Relaxed structures from a DFT study of Zn on Ga's site at the Sb core of the 30° Shockley partial in GaSb (F-43m)

They can include metastable forms and reference structures, such as a clean host or a free molecule. Learned potentials proposed many of the starting structures, and made any amorphous part.

The defect in the dipole's cell (Ga287Sb288Zn, charge -1), relaxed in r2SCAN:
576
Lattice="23.1983 -21.2788 1.0439 21.9976 21.2788 -0.9209 0 0 17.3492" pbc="T T T"
Sb 13.516 10.179 -0.392
Ga 16.041 11.053 -0.252
Ga 31.075 11.071 -0.31
Sb 18.599 6.63 -0.203
Sb 26.127 6.623 -0.165
Ga 21.108 7.506 -0.165
Ga 28.622 7.505 -0.221
Sb 21.084 10.163 -0.177
Sb 28.592 10.156 -0.224
Ga 23.59 11.044 -0.17
Sb 16.07 13.718 -0.22
Ga 26.092 14.587 -0.16
Ga 18.648 3.972 -0.134
Ga 26.196 3.97 -0.107
Sb 23.592 13.701 -0.13
Ga 18.593 14.595 -0.144
Sb 26.12 17.242 -0.078
Sb 18.659 17.254 -0.053
Ga 23.824 0.429 0.049
Ga 21.182 18.153 -0.024
Sb 13.99 -0.486 0.108
Ga 16.428 0.424 0.068
Ga 14.046 -3.12 0.318
Ga 29.064 -3.095 0.262
Sb 31.692 -7.501 0.431
Sb 34.227 -3.875 0.432
Ga 11.611 -6.813 0.505
Ga 34.211 -6.562 0.533
Sb 11.634 -4.204 0.511
Sb 9.081 -7.578 0.644
Ga 6.608 -3.131 0.778
Ga 36.774 -3.035 0.929
Sb 6.634 -0.456 0.95
Ga 4.206 0.479 1.058
Sb 44.597 -0.459 1.184
Ga 42.122 0.445 1.248
Sb 4.569 3.12 1.308
Sb 36.935 -0.389 1.407
Ga 7.13 3.982 1.369
Sb 7.183 6.646 1.478
Ga 37.317 4.057 1.623
Sb 37.355 6.696 1.659
Ga 9.72 7.501 1.685
Ga 12.256 11.097 1.749
Sb 12.355 3.026 1.809
Sb 34.831 3.222 1.826
Ga 32.36 7.567 1.8
Sb 32.342 10.205 1.829
Ga 14.857 3.961 1.931
Sb 14.807 6.626 1.853
Sb 29.886 6.636 1.937
Ga 17.323 7.511 1.95
Sb 17.309 10.172 1.931
Sb 10.366 -0.675 2.006
Ga 29.945 3.981 2.005
Sb 22.37 6.622 2.012
Ga 24.871 7.503 2.005
Sb 24.841 10.156 1.995
Ga 27.34 11.037 1.953
Ga 19.824 11.05 1.988
Sb 19.839 13.709 2.029
Sb 27.333 13.688 1.988
Ga 22.35 14.594 2.049
Sb 32.52 -0.434 2.13
Sb 19.935 3.087 2.058
Sb 27.461 3.088 2.064
Ga 22.435 3.967 2.073
Sb 22.401 17.252 2.139
Ga 24.908 18.15 2.118
Sb 25.131 -0.455 2.208
Ga 12.754 0.413 2.241
Ga 20.095 0.438 2.242
Ga 27.621 0.435 2.166
Ga 22.768 -17.268 2.35
Sb 17.614 -0.452 2.286
Sb 20.264 -18.168 2.383
Sb 22.836 -14.612 2.43
Ga 25.348 -13.728 2.44
Ga 22.83 -6.641 2.438
Sb 22.769 -3.988 2.367
Ga 17.753 -3.104 2.397
Ga 25.271 -3.107 2.372
Ga 17.85 -13.707 2.495
Sb 17.854 -11.059 2.52
Sb 25.371 -11.069 2.472
Ga 20.353 -10.176 2.473
Ga 27.887 -10.189 2.517
Sb 20.329 -7.524 2.454
Sb 27.878 -7.528 2.491
Ga 15.318 -6.663 2.54
Sb 15.275 -4.015 2.484
Sb 30.352 -3.978 2.475
Ga 32.862 -3.051 2.528
Ga 30.393 -6.638 2.573
Ga 10.342 -3.259 2.618
Sb 32.941 -11.096 2.683
Ga 12.85 -10.216 2.664
Sb 12.836 -7.577 2.695
Sb 35.477 -7.5 2.738
Ga 34.81 0.709 2.661
Ga 7.827 -6.711 2.831
Sb 7.845 -4.071 2.892
Ga 38.01 -6.653 2.981
Ga 8.115 0.443 2.998
Sb 38.065 -3.991 3.071
Ga 40.614 -3.127 3.169
Sb 3.043 -0.46 3.229
Ga 0.573 0.454 3.293
Sb 40.889 -0.472 3.402
Ga 38.423 0.395 3.504
Sb 8.434 3.063 3.528
Sb 38.539 3.087 3.734
Ga 36.112 7.561 3.848
Ga 11.008 3.873 3.905
Sb 10.995 6.569 3.885
Sb 13.516 10.177 3.946
Ga 33.625 4.173 3.986
Sb 33.59 6.78 3.981
Ga 13.515 7.495 3.996
Ga 31.094 11.057 4.024
Sb 16.146 3.083 4.149
Sb 18.594 6.625 4.136
Ga 28.633 7.518 4.112
Sb 28.599 10.169 4.111
Ga 16.038 11.058 4.087
Sb 16.059 13.726 4.122
Sb 31.208 3.093 4.157
Ga 18.659 3.967 4.208
Ga 26.201 3.97 4.228
Sb 26.139 6.625 4.17
Ga 21.105 7.505 4.173
Sb 21.085 10.163 4.159
Ga 23.592 11.048 4.167
Sb 23.604 13.706 4.204
Ga 18.583 14.595 4.201
Ga 26.109 14.594 4.175
Ga 31.276 0.412 4.309
Sb 23.71 3.086 4.252
Sb 18.639 17.254 4.299
Sb 26.159 17.253 4.254
Ga 21.159 18.151 4.322
Sb 21.398 -0.452 4.394
Sb 28.806 -0.454 4.39
Ga 16.293 0.437 4.423
Ga 23.881 0.435 4.371
Sb 23.999 -18.162 4.513
Ga 26.523 -17.264 4.527
Ga 21.511 -3.104 4.528
Sb 13.791 -0.481 4.537
Ga 19.023 -17.273 4.571
Sb 19.085 -14.615 4.644
Sb 26.597 -14.606 4.614
Ga 21.585 -13.726 4.607
Sb 21.601 -11.068 4.638
Ga 24.107 -10.185 4.636
Sb 24.09 -7.529 4.617
Ga 26.6 -6.651 4.644
Ga 19.078 -6.646 4.627
Sb 19.021 -3.994 4.561
Sb 26.544 -3.996 4.564
Ga 14.015 -3.127 4.645
Ga 29.049 -3.098 4.606
Ga 29.123 -13.728 4.678
Sb 29.158 -11.062 4.701
Ga 16.608 -10.183 4.703
Sb 16.586 -7.537 4.692
Sb 14.12 -11.085 4.798
Ga 31.684 -10.178 4.823
Sb 31.697 -7.5 4.767
Sb 34.246 -3.878 4.767
Ga 11.551 -6.648 4.852
Ga 34.219 -6.564 4.866
Sb 11.525 -3.981 4.865
Sb 9.075 -7.574 4.982
Ga 6.673 -3.143 5.108
Ga 36.816 -3.079 5.245
Sb 6.917 -0.477 5.218
Ga 34.899 0.702 5.174
Ga 4.418 0.45 5.343
Sb 44.508 -0.459 5.56
Ga 42.031 0.448 5.638
Sb 4.598 3.109 5.633
Sb 37.182 -0.461 5.69
Ga 7.144 3.976 5.693
Sb 7.194 6.642 5.802
Ga 37.344 4.062 5.919
Sb 37.365 6.699 5.994
Ga 9.728 7.495 6.016
Sb 34.874 3.2 6.075
Ga 12.256 11.098 6.086
Sb 12.32 3.022 6.18
Sb 14.796 6.614 6.199
Ga 32.353 7.578 6.185
Sb 32.341 10.213 6.189
Ga 14.847 3.944 6.286
Ga 29.936 3.986 6.304
Sb 22.375 6.623 6.347
Sb 29.88 6.641 6.277
Ga 17.317 7.502 6.289
Ga 24.876 7.502 6.337
Sb 17.307 10.165 6.265
Sb 24.841 10.156 6.331
Ga 19.824 11.044 6.324
Ga 27.34 11.034 6.292
Sb 27.329 13.684 6.333
Sb 32.746 -0.376 6.411
Sb 19.945 3.089 6.397
Sb 27.454 3.089 6.405
Ga 22.444 3.969 6.411
Sb 19.845 13.703 6.361
Ga 22.356 14.593 6.381
Ga 24.922 18.156 6.441
Ga 20.125 0.439 6.534
Ga 27.575 0.435 6.549
Sb 22.413 17.251 6.465
Sb 17.647 -0.457 6.555
Sb 25.099 -0.458 6.575
Sb 20.248 -18.166 6.727
Ga 22.757 -17.266 6.694
Sb 22.769 -3.991 6.712
Ga 17.759 -3.109 6.718
Ga 25.268 -3.109 6.714
Sb 22.829 -14.61 6.771
Ga 17.858 -13.707 6.828
Ga 25.341 -13.719 6.781
Sb 25.371 -11.061 6.809
Ga 20.355 -10.177 6.814
Sb 20.329 -7.525 6.8
Sb 27.888 -7.517 6.828
Ga 22.829 -6.644 6.781
Sb 15.279 -4.014 6.802
Sb 30.375 -3.955 6.806
Ga 32.89 -3.012 6.85
Ga 12.576 0.415 6.754
Sb 17.858 -11.06 6.862
Ga 27.889 -10.179 6.858
Ga 15.325 -6.665 6.862
Ga 30.406 -6.62 6.905
Sb 32.944 -11.101 7.017
Ga 12.852 -10.221 6.966
Sb 12.841 -7.582 6.963
Sb 35.471 -7.5 7.079
Ga 10.314 -3.259 7.146
Ga 7.823 -6.722 7.176
Ga 38.001 -6.65 7.332
Sb 7.822 -4.083 7.266
Sb 38.044 -3.985 7.439
Ga 40.588 -3.115 7.52
Sb 3.109 -0.452 7.487
Ga 7.944 0.476 7.506
Ga 0.634 0.455 7.568
Sb 10.297 -0.667 7.756
Sb 40.765 -0.452 7.8
Ga 38.279 0.485 7.944
Sb 8.399 3.09 7.888
Sb 38.51 3.143 8.087
Sb 10.985 6.578 8.23
Ga 36.11 7.568 8.183
Ga 10.989 3.888 8.275
Ga 33.641 4.011 8.298
Sb 33.626 6.668 8.306
Ga 13.51 7.498 8.339
Sb 13.516 10.179 8.282
Ga 16.042 11.052 8.423
Ga 31.076 11.07 8.365
Sb 16.168 3.084 8.492
Sb 31.174 3.122 8.483
Ga 18.669 3.979 8.545
Sb 18.603 6.634 8.474
Sb 26.129 6.624 8.51
Ga 21.113 7.51 8.51
Ga 28.623 7.506 8.454
Sb 21.086 10.166 8.498
Sb 28.593 10.157 8.45
Ga 23.593 11.046 8.505
Sb 16.07 13.717 8.454
Sb 23.595 13.703 8.544
Ga 18.593 14.595 8.531
Ga 26.096 14.589 8.515
Ga 31.404 0.479 8.554
Sb 23.707 3.083 8.594
Ga 26.199 3.971 8.568
Sb 26.125 17.245 8.595
Sb 18.659 17.253 8.621
Sb 21.343 -0.452 8.744
Sb 28.912 -0.445 8.688
Ga 16.465 0.444 8.729
Ga 23.829 0.43 8.723
Ga 21.182 18.153 8.651
Sb 24.013 -18.162 8.841
Sb 14.021 -0.481 8.814
Ga 19.019 -17.268 8.918
Ga 26.536 -17.266 8.853
Sb 26.604 -14.608 8.942
Ga 21.583 -13.724 8.949
Sb 19.005 -3.99 8.901
Sb 26.555 -3.986 8.901
Ga 21.497 -3.104 8.866
Ga 29.065 -3.094 8.938
Sb 19.08 -14.611 8.987
Ga 29.131 -13.738 9.01
Sb 21.605 -11.067 8.978
Sb 29.16 -11.069 9.036
Ga 16.596 -10.186 9.039
Ga 24.111 -10.182 8.976
Sb 16.57 -7.537 9.031
Sb 24.098 -7.525 8.955
Ga 19.063 -6.643 8.965
Ga 26.608 -6.643 8.98
Ga 14.044 -3.143 8.981
Sb 14.097 -11.062 9.137
Sb 31.691 -7.5 9.104
Sb 34.227 -3.875 9.106
Ga 31.682 -10.178 9.156
Ga 11.615 -6.821 9.182
Ga 34.21 -6.561 9.207
Sb 11.632 -4.209 9.194
Sb 9.082 -7.578 9.321
Ga 6.615 -3.129 9.456
Ga 36.773 -3.035 9.604
Sb 6.66 -0.451 9.621
Ga 4.223 0.478 9.728
Sb 44.597 -0.459 9.86
Ga 42.122 0.445 9.923
Sb 4.573 3.121 9.982
Sb 36.934 -0.389 10.082
Ga 7.133 3.984 10.057
Sb 7.184 6.649 10.152
Ga 37.317 4.058 10.298
Sb 37.355 6.696 10.335
Ga 9.72 7.507 10.36
Ga 12.257 11.1 10.423
Sb 12.358 3.035 10.508
Sb 34.831 3.222 10.501
Sb 14.809 6.631 10.533
Ga 32.361 7.568 10.475
Sb 32.343 10.207 10.505
Ga 14.863 3.968 10.622
Sb 29.887 6.637 10.612
Ga 17.326 7.514 10.628
Sb 17.31 10.175 10.606
Ga 27.341 11.04 10.628
Sb 10.387 -0.668 10.684
Sb 19.938 3.09 10.739
Sb 27.462 3.089 10.739
Ga 22.439 3.969 10.75
Ga 29.946 3.981 10.68
Sb 22.372 6.624 10.688
Ga 24.873 7.504 10.68
Sb 24.843 10.158 10.67
Ga 19.826 11.052 10.663
Sb 19.841 13.711 10.703
Sb 27.335 13.69 10.664
Ga 22.352 14.596 10.724
Sb 32.52 -0.433 10.806
Ga 27.621 0.435 10.841
Sb 22.404 17.253 10.813
Ga 24.912 18.151 10.792
Sb 25.13 -0.454 10.884
Ga 12.772 0.425 10.948
Ga 20.096 0.44 10.911
Ga 22.768 -17.268 11.025
Sb 22.77 -3.987 11.044
Ga 25.271 -3.106 11.048
Sb 17.614 -0.449 10.96
Sb 20.264 -18.168 11.058
Sb 22.836 -14.612 11.105
Ga 25.348 -13.727 11.116
Sb 25.371 -11.068 11.147
Ga 20.353 -10.176 11.148
Sb 20.33 -7.523 11.131
Ga 22.831 -6.641 11.114
Ga 17.752 -3.102 11.067
Ga 17.85 -13.707 11.171
Sb 17.854 -11.058 11.197
Ga 27.887 -10.189 11.193
Sb 27.878 -7.528 11.166
Ga 15.318 -6.659 11.209
Ga 30.393 -6.638 11.247
Sb 15.274 -4.011 11.159
Sb 30.352 -3.977 11.15
Ga 32.862 -3.051 11.203
Ga 12.85 -10.212 11.34
Ga 10.348 -3.255 11.307
Ga 34.809 0.709 11.336
Sb 32.941 -11.092 11.353
Sb 12.836 -7.571 11.377
Sb 35.477 -7.498 11.411
Ga 7.83 -6.708 11.508
Sb 7.849 -4.067 11.569
Ga 38.01 -6.652 11.655
Sb 38.065 -3.991 11.745
Ga 8.128 0.454 11.681
Ga 40.614 -3.126 11.843
Sb 3.054 -0.459 11.9
Ga 0.581 0.454 11.963
Sb 40.889 -0.471 12.076
Ga 38.423 0.395 12.178
Sb 8.451 3.074 12.208
Sb 38.539 3.087 12.409
Ga 36.112 7.564 12.523
Ga 11.026 3.897 12.618
Sb 10.994 6.584 12.553
Sb 13.518 10.183 12.62
Ga 33.625 4.174 12.661
Sb 33.59 6.781 12.656
Ga 13.514 7.503 12.675
Ga 31.095 11.062 12.699
Sb 16.142 3.083 12.836
Sb 31.208 3.094 12.832
Sb 18.595 6.627 12.813
Sb 26.14 6.625 12.845
Ga 21.105 7.506 12.848
Ga 28.633 7.52 12.787
Sb 21.086 10.164 12.834
Sb 28.599 10.17 12.786
Ga 23.593 11.049 12.842
Ga 16.04 11.063 12.763
Sb 16.06 13.729 12.796
Sb 23.71 3.086 12.929
Ga 18.652 3.968 12.886
Ga 26.2 3.97 12.903
Sb 23.605 13.707 12.879
Ga 18.585 14.597 12.876
Ga 26.109 14.595 12.851
Sb 26.161 17.254 12.928
Ga 23.875 0.435 13.046
Ga 31.276 0.412 12.984
Sb 18.64 17.255 12.972
Ga 21.16 18.152 12.996
Sb 21.39 -0.45 13.07
Sb 28.806 -0.454 13.065
Ga 16.269 0.428 13.087
Sb 24.002 -18.161 13.187
Ga 19.022 -17.272 13.246
Ga 26.526 -17.264 13.203
Sb 19.015 -3.99 13.237
Sb 26.543 -3.996 13.24
Ga 21.505 -3.102 13.202
Sb 13.78 -0.453 13.244
Sb 19.085 -14.614 13.32
Sb 26.6 -14.607 13.288
Ga 21.586 -13.725 13.283
Sb 21.601 -11.067 13.314
Ga 24.107 -10.184 13.312
Sb 24.089 -7.528 13.292
Ga 26.599 -6.651 13.319
Ga 19.075 -6.641 13.301
Ga 14.017 -3.086 13.308
Ga 29.049 -3.099 13.281
Ga 29.126 -13.729 13.356
Sb 29.159 -11.063 13.376
Ga 16.606 -10.177 13.377
Sb 16.582 -7.53 13.367
Sb 31.698 -7.5 13.441
Sb 34.246 -3.877 13.441
Sb 14.12 -11.082 13.473
Ga 31.685 -10.177 13.497
Ga 11.55 -6.626 13.53
Ga 34.219 -6.563 13.541
Sb 11.529 -3.958 13.561
Sb 9.078 -7.569 13.659
Ga 6.674 -3.141 13.786
Ga 34.899 0.703 13.848
Ga 36.816 -3.078 13.92
Sb 6.923 -0.476 13.898
Ga 4.425 0.45 14.016
Sb 44.511 -0.459 14.231
Ga 42.034 0.448 14.31
Sb 4.6 3.109 14.307
Sb 37.182 -0.46 14.364
Ga 7.149 3.969 14.374
Sb 7.198 6.638 14.478
Ga 37.344 4.063 14.594
Sb 34.874 3.201 14.75
Sb 37.364 6.7 14.668
Ga 9.73 7.499 14.691
Sb 12.306 2.986 14.834
Ga 12.256 11.1 14.761
Sb 14.799 6.617 14.872
Ga 32.353 7.579 14.859
Sb 17.308 10.169 14.94
Sb 32.34 10.215 14.864
Ga 14.798 3.948 14.952
Ga 29.936 3.986 14.978
Sb 22.373 6.622 15.022
Sb 29.879 6.641 14.951
Ga 17.314 7.507 14.964
Ga 24.873 7.501 15.012
Sb 24.839 10.154 15.006
Ga 19.825 11.047 14.999
Ga 27.337 11.032 14.967
Sb 19.846 13.705 15.036
Sb 27.326 13.681 15.008
Sb 32.746 -0.376 15.086
Sb 19.94 3.088 15.073
Sb 27.454 3.089 15.08
Ga 22.438 3.968 15.086
Ga 22.356 14.595 15.056
Sb 22.413 17.252 15.139
Ga 24.921 18.157 15.115
Sb 17.629 -0.451 15.232
Sb 25.094 -0.458 15.25
Ga 20.108 0.437 15.211
Ga 27.571 0.435 15.224
Sb 20.248 -18.165 15.401
Ga 22.758 -17.266 15.367
Sb 22.83 -14.61 15.445
Sb 22.764 -3.989 15.386
Ga 17.745 -3.101 15.392
Ga 25.265 -3.109 15.388
Zn 12.557 0.42 15.428
Ga 17.857 -13.703 15.502
Ga 25.342 -13.719 15.455
Sb 17.856 -11.055 15.536
Sb 25.372 -11.061 15.484
Ga 20.353 -10.174 15.488
Ga 27.89 -10.18 15.532
Sb 20.326 -7.522 15.474
Sb 27.888 -7.517 15.502
Ga 15.32 -6.65 15.536
Ga 22.827 -6.642 15.455
Sb 15.265 -4.001 15.474
Sb 30.376 -3.955 15.481
Ga 32.891 -3.012 15.525
Ga 12.85 -10.214 15.64
Sb 12.839 -7.576 15.637
Ga 30.407 -6.621 15.581
Sb 32.944 -11.098 15.691
Sb 35.472 -7.498 15.754
Ga 10.295 -3.215 15.84
Ga 7.818 -6.721 15.851
Sb 7.82 -4.087 15.943
Ga 38.002 -6.648 16.007
Sb 38.045 -3.984 16.113
Ga 40.589 -3.115 16.194
Sb 3.108 -0.452 16.159
Ga 7.952 0.445 16.2
Ga 0.633 0.455 16.24
Sb 10.315 -0.635 16.444
Sb 40.767 -0.451 16.473
Ga 38.281 0.485 16.618
Sb 8.397 3.072 16.563
Sb 38.511 3.144 16.761
Ga 10.991 3.892 16.906
Sb 10.982 6.58 16.905
Ga 36.109 7.569 16.857
Ga 33.64 4.011 16.972
Sb 33.625 6.668 16.98
Ga 13.506 7.499 17.008
Sb 16.15 3.07 17.15
Ga 31.404 0.479 17.228
Sb 31.174 3.122 17.158
Sb 23.704 3.082 17.268
Sb 21.336 -0.452 17.418
Sb 28.912 -0.445 17.362
Sb 24.013 -18.162 17.515
Ga 26.536 -17.267 17.526
Ga 21.491 -3.103 17.541
Ga 19.019 -17.267 17.592
Sb 26.605 -14.609 17.616
Ga 21.583 -13.723 17.623
Sb 24.097 -7.525 17.628
Ga 19.06 -6.64 17.64
Sb 18.999 -3.987 17.572
Sb 26.554 -3.986 17.574
Sb 19.08 -14.61 17.66
Ga 29.133 -13.739 17.683
Sb 21.604 -11.066 17.651
Sb 29.161 -11.07 17.71
Ga 16.594 -10.181 17.714
Ga 24.111 -10.181 17.65
Sb 16.565 -7.531 17.704
Ga 26.608 -6.643 17.654
Sb 14.096 -11.062 17.809
Ga 31.683 -10.18 17.832
